DFT results

Formula & Space group & System & Method & Remark & Result \\
\hline
post-perovskite magnesium metagermanate & - & $\mathrm{Ge_{i}}$ & r2SCAN with HSE06 band edges & - & 0–0 transition energy for electron capture starting from charge state +3 2.62 eV \\
schafarzikite-type zinc antimonite & - & $\mathrm{Te_{Sb}}$ & r2SCAN with HSE06 band edges & further charges may be stable & no-phonon line energy for hole trapping by the defect in charge state -1 2.72 eV; relaxation energy for hole capture in charge state -1 0.99 eV; average phonon energy for hole capture in charge state -1 35 meV; lower bound on the Huang–Rhys factor S for hole capture in charge state -1 28.3; classical nonradiative hole-trapping barrier (defect charge -1 before capture) 0.76 eV; emission peak energy for radiative hole capture in charge state -1 1.73 eV \\
B-Nb2O5 & C2/c & interstitial Nb & r2SCAN with HSE06 band edges & further charges may be stable & no-phonon line energy for hole trapping by the defect in charge state +4 3.25 eV; relaxation energy for hole capture in charge state +4 1.13 eV; average phonon energy for hole capture in charge state +4 66 meV; lower bound on the Huang–Rhys factor S for hole capture in charge state +4 17.0; classical nonradiative hole-trapping barrier (defect charge +4 before capture) 1.00 eV; emission peak energy for radiative hole capture in charge state +4 2.12 eV \\
LiCuO & I4/mmm & interstitial Li & r2SCAN with HSE06 band edges & further charges may be stable & no-phonon line energy for hole trapping by the defect in charge state 0 1.16 eV; relaxation energy for hole capture in charge state 0 0.20 eV; average phonon energy for hole capture in charge state 0 59 meV; emission peak energy for radiative hole capture in charge state 0 0.96 eV; emission linewidth at 300 K for hole capture by the 0 charge state 0.28 eV \\
chromatite (calcium chromate(VI)) & - & $\mathrm{Mn_{Ca}}$ & r2SCAN with HSE06 band edges & - & no-phonon line energy for hole trapping by the defect in charge state 0 1.98 eV \\
Hf$_{3}$SiO$_{8}$ & I-42m, tetragonal & $\mathrm{Nb_{Hf}}$, Wyckoff 4d, x = 0, y = 0.5, z = 0.25 & r2SCAN with HSE06 band edges & - & no-phonon line energy for hole trapping by the defect in charge state 0 4.05 eV; relaxation energy for hole capture in charge state 0 0.91 eV; average phonon energy for hole capture in charge state 0 82 meV; lower bound on the Huang–Rhys factor S for hole capture in charge state 0 11.1; classical nonradiative hole-trapping barrier (defect charge 0 before capture) 2.71 eV; emission peak energy for radiative hole capture in charge state 0 3.14 eV \\
strontium hafnium oxide & Pnma, orthorhombic & $\mathrm{Nb_{Hf}}$ & r2SCAN with HSE06 band edges & further charges may be stable & no-phonon line energy for hole trapping by the defect in charge state 0 4.49 eV; relaxation energy for hole capture in charge state 0 1.04 eV; average phonon energy for hole capture in charge state 0 83 meV; emission peak energy for radiative hole capture in charge state 0 3.44 eV; emission linewidth at 300 K for hole capture by the 0 charge state 0.72 eV \\
Te$_{2}$SeO$_{7}$ & Pmn2$_{1}$, orthorhombic & $\mathrm{Te_{i}}$ & r2SCAN+rVV10 with HSE06 band edges & further charges may be stable & no-phonon line energy for hole trapping by the defect in charge state 0 2.28 eV; relaxation energy for hole capture in charge state 0 0.93 eV; emission peak energy for radiative hole capture in charge state 0 1.35 eV; emission linewidth at 300 K for hole capture by the 0 charge state 0.58 eV \\
Cd$_{4}$TeSe$_{3}$ & P-43m, cubic & $\mathrm{V_{Cd}}$ & r2SCAN+rVV10 with HSE06 band edges & further charges may be stable & 0–0 transition energy for electron capture starting from charge state -1 0.68 eV; E$_{rel}$ (e⁻ capture at q = -1) 0.47 eV; average phonon energy ⟨ħω⟩ for electron trapping at a defect of charge -1 11 meV; HR factor S, lower limit (e⁻ capture, charge state -1) 41.3; classical barrier for nonradiative electron capture in the -1 charge state 0.02 eV \\
Sr$_{7}$Zr(BO$_{3}$)$_{6}$ & R-3, rhombohedral & $\mathrm{Nb_{Zr}}$ & r2SCAN with HSE06 band edges & - & no-phonon line energy for hole trapping by the defect in charge state 0 3.54 eV; relaxation energy for hole capture in charge state 0 1.23 eV; average phonon energy for hole capture in charge state 0 84 meV; lower bound on the Huang–Rhys factor S for hole capture in charge state 0 14.6; classical nonradiative hole-trapping barrier (defect charge 0 before capture) 1.08 eV; emission peak energy for radiative hole capture in charge state 0 2.31 eV \\
alpha-aluminium oxide & - & $\mathrm{Re_{Al}}$ & r2SCAN with HSE06 band edges & - & no-phonon line energy for hole trapping by the defect in charge state 0 4.92 eV; relaxation energy for hole capture in charge state 0 1.12 eV; average phonon energy for hole capture in charge state 0 93 meV; emission peak energy for radiative hole capture in charge state 0 3.80 eV; emission linewidth at 300 K for hole capture by the 0 charge state 0.78 eV \\
2H-MoS2 & P63/mmc & B on Mo's site & DD-RSH-CAM & further charges may be stable & 0–0 transition energy for electron capture starting from charge state 0 0.99 eV; E$_{rel}$ (e⁻ capture at q = 0) 0.05 eV; photoluminescence peak energy for radiative recombination of a conduction-band electron with the defect in charge state 0 0.94 eV; emission FWHM at 300 K for electron capture in charge state 0 0.12 eV \\
orthorhombic calcium zirconium oxide & Pnma, orthorhombic & $\mathrm{Nb_{Zr}}$ & r2SCAN with HSE06 band edges & further charges may be stable & no-phonon line energy for hole trapping by the defect in charge state 0 4.61 eV; relaxation energy for hole capture in charge state 0 1.02 eV; average phonon energy for hole capture in charge state 0 83 meV; emission peak energy for radiative hole capture in charge state 0 3.59 eV; emission linewidth at 300 K for hole capture by the 0 charge state 0.71 eV \\
rock-salt lead(II) telluride & Fm-3m, cubic & $\mathrm{Pb_{Te}}$ & HSE06 & - & 0–0 transition energy for electron capture starting from charge state -1 0.62 eV; E$_{rel}$ (e⁻ capture at q = -1) 0.11 eV; photoluminescence peak energy for radiative recombination of a conduction-band electron with the defect in charge state -1 0.51 eV; emission FWHM at 300 K for electron capture in charge state -1 0.17 eV \\
delafossite copper scandium oxide & R-3m, rhombohedral & $\mathrm{Cu_{Sc}}$ & r2SCAN with HSE06 band edges & - & no-phonon line energy for hole trapping by the defect in charge state -2 2.08 eV \\
BaHf$_{2}$O$_{5}$ & C2/m, monoclinic & $\mathrm{Mn_{Hf}}$, atomic position 4i: 0.46, 0, 0.29 & r2SCAN with HSE06 band edges & further charges may be stable & 0–0 transition energy for electron capture starting from charge state 0 2.99 eV; E$_{rel}$ (e⁻ capture at q = 0) 1.25 eV; average phonon energy ⟨ħω⟩ for electron trapping at a defect of charge 0 82 meV; HR factor S, lower limit (e⁻ capture, charge state 0) 15.4; classical barrier for nonradiative electron capture in the 0 charge state 0.60 eV; photoluminescence peak energy for radiative recombination of a conduction-band electron with the defect in charge state 0 1.73 eV \\
CaHfTi2O7 & P-1 & Hf vacancy, site 2i at 0.25 1.0 0.48 & r2SCAN with HSE06 band edges & - & no-phonon line energy for hole trapping by the defect in charge state -1 2.37 eV \\
Sr$_{5}$Ge$_{2}$N$_{6}$ & C2/c, monoclinic & $\mathrm{N_{i}}$ & r2SCAN with HSE06 band edges & further charges may be stable & no-phonon line energy for hole trapping by the defect in charge state 0 1.26 eV \\
GeSi$_{3}$O$_{8}$ & P3$_{2}$21, trigonal & $\mathrm{H_{i}}$ & r2SCAN with HSE06 band edges & - & no-phonon line energy for hole trapping by the defect in charge state 0 4.01 eV; relaxation energy for hole capture in charge state 0 2.25 eV; average phonon energy for hole capture in charge state 0 71 meV; lower bound on the Huang–Rhys factor S for hole capture in charge state 0 31.8; classical nonradiative hole-trapping barrier (defect charge 0 before capture) 0.35 eV; emission peak energy for radiative hole capture in charge state 0 1.77 eV \\
Sr$_{2}$BiV$_{3}$O$_{11}$ & P-1, triclinic & $\mathrm{Mn_{V}}$, atomic position 2i: 0.14, 0.11, 0.84 & r2SCAN with HSE06 band edges & - & 0–0 transition energy for electron capture starting from charge state +1 2.51 eV; E$_{rel}$ (e⁻ capture at q = +1) 0.76 eV; average phonon energy ⟨ħω⟩ for electron trapping at a defect of charge +1 75 meV; HR factor S, lower limit (e⁻ capture, charge state +1) 10.2; classical barrier for nonradiative electron capture in the +1 charge state 0.99 eV; photoluminescence peak energy for radiative recombination of a conduction-band electron with the defect in charge state +1 1.74 eV \\
zinc-blende GeSi & F-43m, cubic & $\mathrm{Cu_{Si}}$ & DD-RSH-CAM & - & 0–0 transition energy for electron capture starting from charge state 0 0.59 eV; E$_{rel}$ (e⁻ capture at q = 0) 0.14 eV; average phonon energy ⟨ħω⟩ for electron trapping at a defect of charge 0 29 meV; photoluminescence peak energy for radiative recombination of a conduction-band electron with the defect in charge state 0 0.45 eV; emission FWHM at 300 K for electron capture in charge state 0 0.21 eV \\
cubic barium difluoride & Fm-3m, cubic & $\mathrm{Li_{i}}$ & r2SCAN with HSE06 band edges & further charges may be stable & no-phonon line energy for hole trapping by the defect in charge state 0 7.76 eV \\
zinc-blende InP & F-43m & Mo on In's site & HSE06 & - & no-phonon line energy for hole trapping by the defect in charge state 0 0.98 eV; relaxation energy for hole capture in charge state 0 0.13 eV; emission peak energy for radiative hole capture in charge state 0 0.85 eV; emission linewidth at 300 K for hole capture by the 0 charge state 0.19 eV \\
Sr2YTaO6 & P21/c & Y vacancy & r2SCAN with HSE06 band edges & - & 0–0 transition energy for electron capture starting from charge state -2 3.97 eV; E$_{rel}$ (e⁻ capture at q = -2) 1.50 eV; average phonon energy ⟨ħω⟩ for electron trapping at a defect of charge -2 48 meV; HR factor S, lower limit (e⁻ capture, charge state -2) 31.5; classical barrier for nonradiative electron capture in the -2 charge state 1.01 eV; photoluminescence peak energy for radiative recombination of a conduction-band electron with the defect in charge state -2 2.46 eV \\